Computed values

transition-state theory on PBEsol with r2SCAN+rVV10's prefactor gives an isolated Zn adatom at a close-packed step edge of Al(100) (remark: the same calculation in r2SCAN+rVV10 missed its lab check on barriers) a rate per path of hopping along the step's foot (25 °C) of 2.5e+06 s⁻¹, a rate per path of hopping along the step's foot (100 °C) of 4.5e+07 s⁻¹, a rate per path of hopping along the step's foot (250 °C) of 1.2e+09 s⁻¹ and a rate per path of hopping along the step's foot (400 °C) of 7.7e+09 s⁻¹.